Simulation summary

Within r2SCAN meta-GGA, TiPd15Sn4 in P4/mmm is found to have an unscreened Drude plasma frequency ħω_p of 2.08 eV, a lowest principal unscreened plasma frequency of 1.55 eV, a plasmonic figure of merit −ε′/ε″ at 633 nm of 0.22, a solar absorptance of an opaque sample of 36 %, a daylight transmittance of a 10 nm film of 14 % and a hyperbolic spectral bandwidth Δ(ħω) of 0.00 eV.

Within r2SCAN meta-GGA, NiZn in C2/m is found to have an unscreened Drude plasma frequency ħω_p of 5.71 eV, a lowest principal unscreened plasma frequency of 5.19 eV, a first (lowest) plasmon energy of 13.40 eV, a plasmonic figure of merit −ε′/ε″ at 633 nm of 0.33, a solar absorptance of an opaque sample of 39 % and a daylight transmittance of a 10 nm film of 32 %.

YNiPdSi2 in I-4m2 was studied in r2SCAN meta-GGA, where its unscreened Drude plasma frequency ħω_p equals 5.22 eV, its lowest principal unscreened plasma frequency equals 4.51 eV, its first (lowest) plasmon energy equals 16.43 eV, its plasmonic figure of merit −ε′/ε″ at 633 nm equals 0.30, its solar absorptance of an opaque sample equals 41 % and its daylight transmittance of a 10 nm film equals 42 %.

Sr3Pd7Pt2 in R-3m was studied in r2SCAN meta-GGA, where its unscreened Drude plasma frequency ħω_p equals 2.57 eV, its lowest principal unscreened plasma frequency equals 2.50 eV, its first (lowest) plasmon energy equals 8.50 eV, its plasmonic figure of merit −ε′/ε″ at 633 nm equals 0.15, its solar absorptance of an opaque sample equals 41 % and its daylight transmittance of a 10 nm film equals 25 %.